First-principles data

Q: What does r2SCAN+rVV10 give for the band of the skeletal bend at CH bonded to two C (the lower in wavenumber of 2 such; one mode per cell) at the reacting site after the step O-H* + SiPh(OMe)3 → O-SiPh(OMe)2* + MeOH on low-cristobalite SiO<sub>2</sub>(101) (single-silanol coverage: 4.9 nm⁻²) (cell area 1.6 nm²) (remark: not checked against measurements; the product may have lower forms)?
A: The surface-normal component of the infrared intensity per cell is 3.6 km/mol.

Q: What does rev-vdW-DF2 give for the band of the antisymmetric C-H stretch of CH3 bonded to N (one mode per cell) at the reacting site after the step Ge-H* + Hf(NEtMe)4 → Ge-NEtMe* + HfH(NEtMe)3 on H-passivated Ge(100)-2×1 surface made up of H–Ge–Ge–H dimers (cell area 1.3 nm²) (remark: not checked against measurements; the product may have lower forms)?
A: The surface-normal component of the infrared intensity per cell is 2.2 km/mol.

Q: What does GGA-PBEsol give for the band of the antisymmetric deformation of CH3 bonded to Si (6 modes per cell) at the reacting site after the step N-H* + SiMe3(NMe2) → N-SiMe3* + HNMe2 on aminated m-HfO<sub>2</sub>(001) (bridging NH<sub>2</sub>: 3.8 nm⁻², bridging OH: 3.8 nm⁻²) (cell area 1.1 nm²) (remark: not checked against measurements; the product may have lower forms)?
A: The surface-normal component of the infrared intensity per cell is 6.8 km/mol.

Q: What does GGA-PBEsol give for the band of the antisymmetric N-C stretch of CH3 bonded to N (one mode per cell) at the reacting site after the step SiMe3(NMe2) → SiMe3* + NMe2* on bare GaAs(110) (1.4 nm² cell) (remark: not checked against measurements; the product may have lower forms)?
A: The surface-normal component of the infrared intensity per cell is 0.7 km/mol.

Task: estimate the rev-vdW-DF2 result for the band of the rock of NH2 bonded to two Si (one mode per cell) at the reacting site after the step N-MoF5* + N2H4 → N-MoF4(NHNH2)* + HF (earlier: MoF6 binds at N-H and loses F as HF; one surface proton had also moved) on (0001) face of beta-Si<sub>3</sub>N<sub>4</sub> carrying 6.0 NH<sub>2</sub> sites and 6.0 NH sites per nm² (cell area 1.5 nm²) (remark: not checked against measurements; the product may have lower forms; less sure, as it couples to atoms that were held).
Answer: surface-normal component of the infrared intensity per cell 9.0 km/mol

Q: What does GGA-PBEsol give for the band of the Si-Cl stretch of Cl bonded to Si (mixed with the motion of the slab's own bonds; one mode per cell) at the reacting site after the step BCl3(g) → BCl2* + Cl* (at two bonded surface atoms (bare Si and bare Si)) on Si(110) slab with H atoms on the remaining surface sites (cell area 1.3 nm²) (remark: not checked against measurements; the product may have lower forms; rough, from few k-points)?
A: The infrared band strength per cell, summed over the two in-plane axes is 35 km/mol.

Task: estimate the rev-vdW-DF2 result for the band of the bend of CH bonded to two C and Ru (mixed with the C-C stretch of CH bonded to two C and Ru; the 2nd highest in wavenumber of 7 such; one mode per cell) at the reacting site after the step RuCp2 → C10H9Ru* + H* (RuCp2 dissociates at a C-H bond of a ring) on Ir(111) with a (2×2) O adlayer at quarter-monolayer coverage in fcc hollows (cell area 1.0 nm²) (remark: not checked against measurements; the product may have lower forms).
Answer: surface-normal component of the infrared intensity per cell 0.1 km/mol

Task: estimate the r2SCAN+rVV10 result for the band of the bend of OH bonded to Ga (the higher in wavenumber of 2 such; one mode per cell) at the reacting site before the step O-H* + HfCl4 → O-HfCl3* + HCl on amorphous InGaZnO<sub>4</sub> with a surface OH density of 6.9 nm⁻² (cell area 1.2 nm²) (remark: not checked against measurements; one small patch, and a learned potential made the glass).
Answer: surface-normal component of the infrared intensity per cell 19 km/mol

Task: estimate the rev-vdW-DF2 result for the band of the wag of SH2 bonded to Zn (mixed with the rock of SH2 bonded to Zn; the higher in wavenumber of 2 such; one mode per cell) at the reacting site after the step S-H* + SiMe3(NMe2) → S-SiMe3* + HNMe2 on (110) face of zinc-blende ZnS covered with one H<sub>2</sub>S per outermost zinc atom, with one in three molecules dissociated into SH and H (cell area 1.2 nm²) (remark: not checked against measurements; the product may have lower forms).
Answer: surface-normal component of the infrared intensity per cell 0.2 km/mol

Q: What does rev-vdW-DF2 give for the band of the skeletal bend at C bonded to Ni, O and Rh (mixed with the skeletal bend at Ni bonded to three C and three Rh; skeletal bend at Rh bonded to C, Ni and 9 Rh; the higher in wavenumber of 2 such; 3 modes per cell) at the reacting site after the step Ni(CO)4 → Ni(CO)3* + CO* on Rh(111) with no preadsorbed species (cell area 1.0 nm²) (remark: not checked against measurements; the product may have lower forms)?
A: The surface-normal component of the infrared intensity per cell is 2.1 km/mol.

Task: estimate the GGA-PBEsol result for the band of the C-C stretch of CH bonded to two C and Mo (mixed with the bend of CH bonded to two C and Mo; bend of CH bonded to two C and two Mo; the 3rd highest in wavenumber of 3 such; one mode per cell) at the reacting site after the step aniline → NHPh* + H* (aniline dissociates at a bond to H) on Mo(110) with no preadsorbed species (cell area 1.1 nm²) (remark: not checked against measurements; the product may have lower forms).
Answer: surface-normal component of the infrared intensity per cell 0.0 km/mol

Task: estimate the GGA-PBEsol result for the band of the wag of CH2 bonded to three Ru (one mode per cell) at the reacting site after the step Me* → CH2* + H* (earlier: Me is adsorbed alone) on Ru(0001) with no preadsorbed species (cell area 1.0 nm²) (remark: not checked against measurements; the product may have lower forms).
Answer: surface-normal component of the infrared intensity per cell 0.0 km/mol

Task: estimate the HSE06-D3(BJ) result for the band of the O-H stretch of OH bonded to two Zr (4 modes per cell) on hydroxylated m-ZrO<sub>2</sub>(001) (7.5 μ-OH per nm²) (cell area 1.1 nm²) (remark: not checked against measurements).
Answer: surface-normal component of the infrared intensity per cell 53 km/mol

Q: What does rev-vdW-DF2 give for the band of the antisymmetric deformation of CH3 bonded to Si (4 modes per cell) at the reacting site after the step O-H* + O-SiMe2(NMe2)* → (O)2SiMe2* + HNMe2 (earlier: SiMe2(NMe2)2 binds at O-H and loses NMe2 as HNMe2) on hydroxylated α-Al<sub>2</sub>O<sub>3</sub>(0001) with a bridging OH density of 15.3 nm⁻² (cell area 1.4 nm²) (remark: not checked against measurements; the product may have lower forms)?
A: The surface-normal component of the infrared intensity per cell is 2.6 km/mol.